{"formula": "RbScO2", "sg": "P4/nmm", "case": "at 3 GPa", "xc": "DFT (LDA)", "remark": "doubtful: it includes the strain energy of another functional's geometry", "ΔH relative to P63/mmc [meV per atom]": 95.39}